First-principles data

According to BEEF-vdW, Nb6WSi (Pm-3) has a ΔHf of -0.2 eV/atom.
At the SevenNet-l3i5+D3(BJ) (machine-learned potential) level, Hf2Te3SeCl4 (Cm, monoclinic) shows a ΔHf of -1.2 eV/atom.
At the MS-B86bl level, Sc2CuAlO5 (P3m1, trigonal) (remark: doubtful: it includes the strain energy of another functional's geometry) shows a ΔHf of -2.4 eV/atom.
According to rev-vdW-DF2, As4S3 (R-3m) (remark: doubtful: it relaxed to a cell whose proportions differ from the given one's by over 8%) has a ΔHf of -0.1 eV/atom.
According to TM, Cs2TlCl5 (I4mm, tetragonal) has a ΔHf of -1.5 eV/atom.
According to r²SCAN, Sn4Se3Te (Cmmm, orthorhombic) has a ΔHf of -0.4 eV/atom.
According to r²SCAN, Sr4Ir4Ga2SiGe (I4mm, tetragonal) has a ΔHf of -0.7 eV/atom.
According to vdW-DF2, La2NiAl4Ge2 (I4/mmm) has a ΔHf of -0.6 eV/atom.
According to HSE06+D3(BJ), C18H10Br2O2S2 (P2_1/c, monoclinic) has a ΔHf of -0.1 eV/atom.
At the MACE-MPA-0 (machine-learned potential) level, SrSiS3 (Pm-3m) shows a ΔHf of -0.9 eV/atom.
At the SCAN level, infinite-layer CaCuO2 (remark: doubtful: it includes the strain energy of another functional's geometry) shows a ΔHf of -2.1 eV/atom.
According to RPA@r²SCAN, Pb2CaNAs (P4/mmm, tetragonal) has a ΔHf of 0.0 eV/atom.
According to HSE06, Fe4O5 (Cmcm, orthorhombic) (remark: not the ground state; doubtful: it includes the strain energy of another functional's geometry) has a ΔHf of -1.5 eV/atom.
According to HSE06, Hf2Se (P6_3/mmc, hexagonal) has a ΔHf of -1.0 eV/atom.
According to PBEsol, BaYAlO4 (I4mm, tetragonal) has a ΔHf of -3.2 eV/atom.
At the r²SCAN level, PdTe (Fm-3m, cubic) shows a ΔHf of -0.3 eV/atom. Experiment gives PdTe (P63/mmc) a formation enthalpy of -9 kcal/mol (298 K).
According to PBEsol, Pt5Cu (P4/mmm) has a ΔHf of 0.0 eV/atom.
At the MACE-MPA-0 (machine-learned potential) level, Pt2PbSi2 (P6_3/mmc, hexagonal) shows a ΔHf of -0.4 eV/atom.
According to SevenNet-0 (machine-learned potential), MnCdAl2 (I4/mmm, tetragonal) has a ΔHf of 0.0 eV/atom.
At the MACE-MPA-0 (machine-learned potential) level, Cs4RbKBi2 (P-6, hexagonal) shows a ΔHf of -0.4 eV/atom.
At the LDA level, Zr2STe3 (P-3m1, trigonal) (remark: doubtful: it includes the strain energy of another functional's geometry) shows a ΔHf of -1.1 eV/atom.
At the N12 level, V4ZrC4 (I4/m, tetragonal) shows a ΔHf of -0.6 eV/atom.
According to HSE06, Cu2TlIn5P4S4 (I-42m, tetragonal) has a ΔHf of -0.4 eV/atom.
According to LDA, LaWO4 (Cmmm, orthorhombic) has a ΔHf of -2.8 eV/atom.